Simulation summary

## boron at the Σ13 (314̄0)[0001] symmetric tilt boundary of hexagonal close-packed Ru, areal solute density 1/0.83 nm⁻²
DFT-r2SCAN results
remark: not checked against measurements; the host has moments that may be an artifact
solute energy at the most stable free-surface site on either side of the fracture, relative to interstitial solution in bulk Ru (negative = segregates): -1.78 eV

## interfacial H in the Ru(0001)/Ti-TiN(111) coincidence interface (Ti-terminated TiN), areal solute density 1/1.01 nm⁻², commensurate 16:13 surface cells, θ = 13.9°, ε(TiN) = 0.3%, 0.3%
DFT-r2SCAN results
remark: not checked against measurements; an idealized interface, with no sites tried inside the TiN; the conductor would break within itself first
free surface segregation energy, bulk Ru interstitial site → TiN fracture surface (negative when surface-bound): -1.64 eV